Task: estimate the r2SCAN+rVV10 result for the barium zinc bismuth phosphide Ba2ZnBiP (space group P21/m, monoclinic).
Answer: closest Zn–P contact distance 2.26 Å, closest Zn–Bi contact distance 2.77 Å and closest Ba–P contact distance 3.07 Å

Q: What does r²SCAN give for HfBe13 intermetallic (space group Fm-3c, cubic)?
A: The nearest-neighbour Be–Be distance is 2.11 Å and the closest Hf–Be contact distance is 2.91 Å.

Q: What does r²SCAN give for the nickel titanium sulfide NiTi2S4 (space group C2/m, monoclinic)?
A: The closest Ni–S contact distance is 2.36 Å and the closest Ti–S contact distance is 2.41 Å.

Q: What does r2SCAN+rVV10 give for AlPSe4 (space group P-42c, tetragonal)?
A: The closest P–Se contact distance is 2.23 Å and the closest Al–Se contact distance is 2.40 Å.

Task: estimate the r2SCAN+U result for the samarium manganese titanium oxide Sm2MnTiO6 (space group P21/c, monoclinic).
Answer: closest Ti–O contact distance 1.96 Å, closest Mn–O contact distance 2.15 Å and closest Sm–O contact distance 2.29 Å

Q: What does r2SCAN+rVV10 give for Bi4InSe7 (space group P-3m1)?
A: The closest Bi–Se contact distance is 2.84 Å and the closest In–Se contact distance is 2.89 Å.

Q: What does r²SCAN give for CsSbO5H4 (space group P-1, triclinic)?
A: The closest O–H contact distance is 0.97 Å, the closest Sb–O contact distance is 1.97 Å and the closest Cs–O contact distance is 3.05 Å.

Q: What does r²SCAN give for CaSnC2O6 (space group R-3, rhombohedral)?
A: The closest C–O contact distance is 1.29 Å, the closest Ca–O contact distance is 2.34 Å and the closest Sn–O contact distance is 2.53 Å.

Q: What does r²SCAN give for Ag2Si2O5 (space group Pbcn)?
A: The closest Si–O contact distance is 1.60 Å and the closest Ag–O contact distance is 2.28 Å.

Q: What does r²SCAN give for Hf2CP (space group P63/mmc, hexagonal)?
A: The closest Hf–C contact distance is 2.34 Å and the closest Hf–P contact distance is 2.63 Å.

Task: estimate the r²SCAN result for elpasolite cesium sodium yttrium fluoride (space group Fm-3m, cubic).
Answer: closest Y–F contact distance 2.18 Å, closest Na–F contact distance 2.34 Å and closest Cs–F contact distance 3.19 Å

Task: estimate the r²SCAN result for the strontium palladium sulfide SrPd2S4 (space group P21/m, monoclinic).
Answer: nearest-neighbour S–S distance 2.09 Å, closest Pd–S contact distance 2.33 Å and closest Sr–S contact distance 3.01 Å

Q: What does r²SCAN give for monoclinic thorium dicarbide?
A: The nearest-neighbour C–C distance is 1.32 Å and the closest Th–C contact distance is 2.44 Å.

Q: What does r2SCAN+U give for Ni3O4 (space group Cmmm)?
A: The closest Ni–O contact distance is 1.86 Å.

Q: What does r²SCAN give for the gadolinium tantalum oxide GdTa3O9 (space group P21/m, monoclinic)?
A: The closest Ta–O contact distance is 1.84 Å and the closest Gd–O contact distance is 2.37 Å.

Q: What does r²SCAN give for the lutetium yttrium oxide Lu11Y5O24 (space group C2, monoclinic)?
A: The closest Lu–O contact distance is 2.19 Å and the closest Y–O contact distance is 2.23 Å.

Q: What does r2SCAN+U give for the chromium titanium oxide Cr2TiO5 (space group Cmcm, orthorhombic)?
A: The closest Ti–O contact distance is 1.84 Å and the closest Cr–O contact distance is 1.94 Å.

Q: What does r2SCAN+U give for xieite (iron chromite)?
A: The closest Cr–O contact distance is 1.95 Å and the closest Fe–O contact distance is 2.06 Å.

Q: What does r²SCAN give for the strontium scandium iridium oxide Sr2ScIrO6 (space group C2/m, monoclinic)?
A: The closest Ir–O contact distance is 1.95 Å, the closest Sc–O contact distance is 2.07 Å and the closest Sr–O contact distance is 2.56 Å.

Task: estimate the r²SCAN result for BiGeF7 (space group P21).
Answer: closest Ge–F contact distance 1.78 Å and closest Bi–F contact distance 2.23 Å

Task: estimate the r2SCAN+rVV10 result for rhombohedral silver antimony telluride.
Answer: closest Ag–Te contact distance 2.98 Å and closest Sb–Te contact distance 3.08 Å

Q: What does r2SCAN+rVV10 give for PbCsPS4 (space group Pnma, orthorhombic)?
A: The closest P–S contact distance is 2.03 Å, the closest Pb–S contact distance is 2.90 Å and the closest Cs–S contact distance is 3.45 Å.

Q: What does r²SCAN give for LiAuS (space group Fddd)?
A: The closest Au–S contact distance is 2.32 Å and the closest Li–S contact distance is 2.54 Å.

Q: What does r²SCAN give for CsK2Sc(PO4)2 (space group P-3m1)?
A: The closest P–O contact distance is 1.51 Å, the closest Sc–O contact distance is 2.10 Å, the closest K–O contact distance is 2.70 Å and the closest Cs–O contact distance is 3.23 Å.